{"formula": "clean molybdenum (110) surface", "case": "tetrakis(dimethylamido)hafnium adsorbed on a full inhibitor layer of trimethoxy(propyl)silane (bound by Si(nPr)(OMe)3 → SiC5H13O2* + CH2O* + ½ H2; 2.0 per nm²), 1.54 nm² cell", "xc": "rev-vdW-DF2//r²SCAN+rVV10", "remark": "not checked against measurements", "molecular ΔE_ads (negative for binding) [eV]": -0.65}
{"formula": "single Co adatom on free-standing monolayer h-BN with one B monovacancy under 2% biaxial tensile strain", "case": "at the transition state for passing through", "xc": "r²SCAN+rVV10", "perpendicular distance from the mid-plane of the sheet [Å]": 0.00, "net atomic charge of Co from Bader analysis [e]": 1.28, "Co magnetic moment (Hirshfeld) [Bohr magnetons]": 2.79, "net magnetic moment (spin) [Bohr magnetons]": 4, "shortest Co-N distance [Å]": 1.74, "energy cost of deforming the sheet [eV]": 0.41}
{"formula": "CH4 adsorbed on amorphous SiO2 with 4.1 OH per nm²", "case": "coverage 0.69 per nm², intact", "xc": "CCSD(T)-corrected RPA+rSE//r²SCAN+rVV10", "remark": "this method missed its lab check; one small patch, and a learned potential made the glass; the surface is metastable, as it has a lower form", "adsorption energy E_ads (negative = exothermic) [eV]": -0.18}
{"formula": "reaction (Cp)* → cyclo[CCHCHCHCH]* + H* on Al/Ni-terminated NiAl(110) precovered with 12.8 Al per nm²", "case": "0.94 nm² cell", "xc": "RPBE//rev-vdW-DF2", "remark": "the surface itself rearranges", "E_TS − E_IS, with the adsorbed reactant as initial state [eV]": 1.93}
{"formula": "hydrolytic Si–Br bond cleavage by aqueous acid (H3O⁺) in the SiH2(SiH3)–Br cluster model of halogen-etched Si", "case": "3 further explicit waters, etchant at 1 mol/L, associative path", "xc": "LC-ωPBE-D3(BJ)/SMD//B3LYP-D4", "remark": "this method missed its lab check; no saddle was found, so a constrained structure stands in for it; probably too high, as the hydronium must stay beside the bond", "ΔG of TS1 for Si-O bond formation at 25 °C with respect to the separate reactants [kJ mol⁻¹]": 55.4}
{"formula": "gas-phase dissociation SiH2(thf)⁻ (in loosely held pieces) → SiH(thf) + H⁻", "case": "thf: tetrahydrofuran", "xc": "ωB97M-V//ωB97X-D3(BJ)", "remark": "not checked against measurements", "fragmentation energy at 0 K [eV]": 2.93}
{"formula": "[ScF2(H2O)4]⁺ dissolved in water", "case": "octahedral, singlet", "xc": "ωB97M-V/SMD//B3LYP-D4 with no outer waters", "Sc partial atomic charge (IAO) [e]": 1.50, "mean IAO charge of the coordinated fluorine atoms [e]": -0.61, "mean IAO partial charge on the H₂O ligands [e]": 0.18, "most positive IAO partial charge among the hydrogen atoms [e]": 0.444}
{"formula": "the gas-phase reaction AlMeCl2 + H2O → AlMeCl(OH) + HCl", "xc": "ωB97M-V", "remark": "not checked against measurements; the saddle lies below the separated products; the reactants first form a complex; the barrier from the reactants' complex may be much higher", "ΔH^‡ at 298 K for one step, referenced to isolated reactants [kJ mol⁻¹]": -11.2, "G_TS − ΣG(separated reactants) at 298 K and 1 bar, one step [kJ mol⁻¹]": 34, "G_TS − ΣG(separated reactants) at 500 K and 1 bar, one step [kJ mol⁻¹]": 65, "G_TS − ΣG(separated reactants) at 700 K and 1 bar, one step [kJ mol⁻¹]": 95, "activation entropy at 298 K and 1 bar for a single step, relative to separated reactants [J/(mol K)]": -151}
{"formula": "amorphous-phase InGaZnO4", "case": "In atom (with a share of the trapped electrons; neighbours O at 2.19, 2.30, 2.37 and 2.56 Å; nearest metal Zn at 2.87 Å; 2.26 Å from the defect) at an O vacancy holding one H (charge -1; as H on metal; the missing O was bonded to 2 In and 2 Zn; nearest metals Zn at 1.6 Å, Zn at 2.2 Å, In at 2.3 Å, In at 2.6 Å and Zn at 3.1 Å)", "xc": "LAK on r²SCAN geometries", "remark": "such values missed their lab check, which had only other elements; a learned potential made the glass; it may ionize in a larger cell; metals trap two of the electrons, and in HSE06 such forms are almost never as stable as charge +1; includes a lasting rearrangement of the glass", "¹¹⁵In quadrupole coupling C_Q (eQV_zz/h) [MHz]": -265, "electric field gradient asymmetry parameter": 0.35}
{"formula": "amorphous oxide of In and Zn in the atomic ratio 1:3", "case": "O atom (neighbours Zn at 1.89 Å (which has 4 O), Zn at 1.90 Å (4 O), Zn at 1.93 Å (4 O)), defect-free, quenched sample 3, 1 eV broadening, energy scale calibrated to ZnO's measured peak", "xc": "r²SCAN with half a core hole", "remark": "not checked against measurements; a learned potential made the glass", "peak absorption cross section at the oxygen K edge (1st peak out of 3) [Mb]": 1.20, "O K-edge XANES peak height (absolute cross section, 2nd of 3 peaks) [Mb]": 0.57, "O K-edge XANES intensity at the top of peak 3 of 3 (as a cross section) [Mb]": 0.48}
{"formula": "Ti(CH3)I3 adsorbed on Al-terminated Al3Ti(110)", "xc": "rev-vdW-DF2", "adsorbate net charge from Bader charge analysis [e]": -1.47, "Δφ on adsorption at 1.4 nm² per adsorbate [eV]": 0.10, "harmonic ν_max of the adsorbate [cm⁻¹]": 2994}
{"formula": "CH3CH(CH2)CH3(ads) → CH3C(CH2)CH3(ads) + H(ads) on Al-terminated γ-TiAl(110)", "xc": "harmonic transition-state theory on r²SCAN+rVV10//rev-vdW-DF2", "remark": "the same calculation in rev-vdW-DF2 missed its lab check on barriers; the slab's lower magnetic state isn't used", "log10 of the forward rate constant in s⁻¹ at 200 °C": 4.6, "log10 of the forward rate constant in s⁻¹ at 300 °C": 6.0, "log10 of the forward rate constant in s⁻¹ at 400 °C": 7.0, "common logarithm of the rate constant of the back reaction in s⁻¹ per site, at 300 °C and unit coverages": 2.5}